Crystal	Space group	System	Method	Remark	γ_surf [J/m²]
Ca₄O₃F₂	C2/m	(001)-oriented surface, d_slab = 14.3 Å	r2SCAN+D4	-	0.5
Pd₈Sn	I4/mmm	(110)-oriented surface, d_slab = 11.7 Å	TM	doubtful: it includes the strain energy of another functional's geometry	2.0